First-principles data

Mg₄Ta₂O₉ (P3c1, trigonal); SCAN (remark: doubtful: it includes the strain energy of another functional's geometry); energy relative to the P-3c1 order with 50% unlike pairs 26.04 meV/atom